Relaxed structures from a DFT study of these cases:
- bulk polar (Pca21) Hf0.5Zr0.5O2; ordered alloy, stress-free
- bulk hcp Ru; stress-free
- a shorted capacitor of polar (Pca21) Hf0.5Zr0.5O2 (111) between Ru(0001) electrodes; 6 cation planes thick, ordered alloy, hcp Ru strained to fit the film, abrupt single-domain model

They can include metastable forms, forms that only their symmetry keeps from distorting, and reference structures, such as a clean host or a free molecule. Many lattices were held, and may come from another functional. Learned potentials proposed many of the starting structures, and made any amorphous part.

A periodic stack of film and electrode (10 Hf, 44 O, 42 Ru, 4 Zn and 10 Zr atoms), relaxed in r2SCAN+rVV10 with its third lattice vector free:
110
Lattice="-3.4862 6.227 0 -7.2698 0 0 2.377 -1.7326 30.0072" pbc="T T T"
Hf -8.926 3.242 0.161
O -3.485 2.012 0.476
O -6.912 2.961 0.949
O -9.017 5.407 0.916
O -0.629 0.425 1.693
O -4.558 3.794 1.902
O -3.299 0.014 2.057
O -1.835 3.225 2.255
O -5.448 1.197 2.74
Hf -3.528 2.062 2.755
Zr -7.263 2.115 2.898
Zr -8.648 5.3 3.001
Hf -5.144 5.37 3.091
O -6.904 4.132 3.487
O -1.746 1.225 3.797
O -3.201 5.147 3.863
O -4.092 2.573 4.612
O -8.034 5.886 4.931
O -6.806 2.136 5.045
O -5.324 5.351 5.213
O -1.669 3.333 5.618
Hf -6.995 4.166 5.733
Zr -3.483 4.238 5.845
Zr -1.385 1.2 5.932
Hf -5.144 1.277 6.026
O -6.907 0.026 6.435
O -5.217 3.346 6.744
O -3.201 1.067 6.813
O -7.579 4.669 7.59
O -0.76 1.803 7.86
O -3.012 4.239 7.975
O -5.324 1.242 8.152
O -5.157 5.455 8.546
Hf 0.269 0.051 8.663
Zr -3.498 0.122 8.781
Zr -4.872 3.309 8.867
Hf -8.619 3.394 9.014
O -3.1 2.14 9.393
O -8.741 5.467 9.7
O -6.674 3.204 9.792
O -0.354 0.612 10.511
O -4.168 3.967 10.721
O -3.045 0.102 10.885
O -1.511 3.378 11.202
O -5.148 1.392 11.494
Hf -3.202 2.164 11.606
Zr -6.992 2.216 11.802
Zr -8.343 5.49 11.852
Hf -4.828 5.482 11.855
O -6.505 4.282 12.387
O -1.571 1.244 12.684
O -2.966 5.468 12.751
O -3.763 2.912 13.381
O -4.231 -0.118 13.684
O -6.659 2.175 13.866
Zn -4.836 1.593 14.411
Zn -7.055 4.315 14.376
Zn -2.808 4.291 14.368
Zn -1.256 1.887 14.495
O -1.443 -0.598 15.337
Ru -1.35 3.595 16.549
Ru 0.116 -0.864 16.627
Ru -6.508 1.856 16.642
Ru -4.6 0.03 16.65
Ru -1.967 0.885 16.66
Ru -3.946 2.624 16.689
Ru -5.976 4.459 16.654
Ru -6.111 0.301 18.672
Ru -3.485 1.177 18.701
Ru -0.878 2.087 18.676
Ru -5.512 2.985 18.696
Ru -2.877 3.884 18.697
Ru -7.551 4.729 18.688
Ru -1.443 -0.595 18.777
Ru 0.122 -0.875 20.811
Ru -4.557 0.009 20.806
Ru -1.926 0.912 20.809
Ru -6.584 1.795 20.801
Ru -3.956 2.686 20.816
Ru -1.34 3.567 20.778
Ru -6.005 4.456 20.818
Ru -1.425 -0.592 22.94
Ru -6.115 0.295 22.937
Ru -3.481 1.183 22.919
Ru -0.86 2.087 22.947
Ru -5.524 2.953 22.934
Ru -7.565 4.729 22.94
Ru -2.876 3.861 22.956
Ru -4.557 0.011 25.02
Ru -1.92 0.899 25.022
Ru -5.975 4.459 25.014
Ru 0.101 -0.893 25.089
Ru -6.599 1.768 25.073
Ru -3.938 2.664 25.052
Ru -1.347 3.564 25.108
Ru -3.965 -1.402 27.047
Ru -3.452 1.18 27.017
Ru -5.486 2.939 27.019
Ru -1.444 -0.617 27.056
Ru -6.08 0.238 27.085
Ru -0.897 2.076 27.142
Ru -2.951 3.822 27.174
O -5.425 2.737 28.983
O -3.22 -0.65 29.14
O 1.328 -0.096 29.125
O -0.888 2.468 29.237
O -3.062 3.619 29.523
Zr -2.784 1.473 29.932
Hf -1.13 4.475 29.866
Zr -4.94 4.481 29.961

A periodic stack of film and electrode (10 Hf, 44 O, 42 Ru, 4 Zn and 10 Zr atoms), relaxed in r2SCAN+rVV10 with its third lattice vector free:
110
Lattice="-3.4862 6.227 0 -7.2698 0 0 3.5704 1.2737 30.1386" pbc="T T T"
Zn -6.848 0.316 0.14
O -3.304 1.96 0.095
Zn -3.705 0.033 0.286
Zn -5.145 2.896 0.257
Zn -8.877 3.244 0.254
O -6.996 2.455 0.71
O -8.839 5.266 0.726
O -0.58 0.165 1.758
O -4.591 3.537 2.018
O -6.744 6.201 2.198
O -1.835 3.112 2.274
O -5.44 1.047 2.741
Zr -7.289 1.945 2.795
Hf -3.491 1.965 2.819
Zr -8.642 5.158 2.897
Hf -5.093 5.211 3.047
O -6.932 3.981 3.445
O -1.661 1.111 3.844
O -3.155 4.919 3.908
O -4.018 2.348 4.691
O -8.066 5.687 4.959
O -6.767 1.997 5.078
O -5.307 5.189 5.199
Hf -6.978 4.014 5.679
O -1.648 3.145 5.761
Zr -3.445 4.091 5.825
Zr -1.353 1.033 5.905
Hf -5.122 1.099 6.015
O -3.128 6.097 6.475
O -5.16 3.206 6.767
O -3.166 0.845 6.85
O -7.509 4.481 7.62
O -0.775 1.583 7.948
O -2.988 4.109 8.042
O -5.308 1.083 8.159
O -5.126 5.275 8.662
Hf -3.187 6.128 8.675
Zr -4.842 3.156 8.848
Zr -6.933 6.194 8.76
Hf -1.318 3.237 8.956
O -3.126 1.985 9.419
O -8.655 5.33 9.734
O -6.642 2.982 9.82
O -3.752 6.611 10.594
O -4.232 3.751 10.845
O -6.47 6.197 10.988
O -1.508 3.214 11.12
O -5.128 1.157 11.617
Hf -3.188 2.024 11.588
Zr 0.32 2.073 11.71
Zr -8.311 5.268 11.817
Hf -4.793 5.341 11.948
O -6.562 4.094 12.415
O -1.438 1.229 12.697
O -2.845 5.173 12.805
O -3.843 2.648 13.405
O -7.631 5.87 13.811
O 0.737 2.066 13.896
O -4.976 5.373 14.156
O -1.301 3.38 14.541
Hf -6.663 4.128 14.555
Zr -3.186 4.151 14.699
Hf -4.827 1.237 14.796
Zr -1.015 1.169 14.763
O -2.708 6.239 15.391
O -2.91 1.489 15.507
O -4.981 3.265 15.533
Ru -3.085 1.244 17.532
Ru -2.094 6.502 17.45
Ru -0.546 2.181 17.576
Ru -5.199 3.084 17.561
Ru -2.522 3.926 17.621
Ru -7.259 4.781 17.561
Ru -4.612 5.687 17.593
Ru -4.722 1.521 19.548
Ru -2.088 2.406 19.614
Ru 0.515 3.325 19.618
Ru -4.12 4.198 19.613
Ru -1.505 5.098 19.623
Ru -6.173 5.969 19.59
Ru -3.539 6.881 19.592
Ru -3.174 1.24 21.698
Ru -0.541 2.13 21.711
Ru -5.192 3.003 21.7
Ru -2.574 3.903 21.715
Ru 0.041 4.802 21.718
Ru -4.618 5.692 21.706
Ru -1.988 6.59 21.687
Ru -4.714 1.535 23.834
Ru 0.521 3.311 23.843
Ru -4.146 4.179 23.829
Ru -1.506 5.076 23.833
Ru -6.169 5.965 23.834
Ru -3.557 6.866 23.832
Ru -2.098 2.415 23.853
Ru -2.56 3.913 25.934
Ru -4.615 5.664 25.942
Ru -1.99 6.576 25.858
Ru -3.176 1.239 25.965
Ru -0.539 2.129 25.953
Ru -5.205 2.997 25.986
Ru 0.038 4.809 25.989
Ru -3.58 6.852 27.942
Ru 2.604 1.544 28.048
Ru -2.103 2.404 27.974
Ru -4.145 4.142 27.987
Ru -1.538 5.069 27.991
Ru -6.076 5.972 28.004
Ru 0.49 3.353 28.062
O -2.056 6.598 29.284
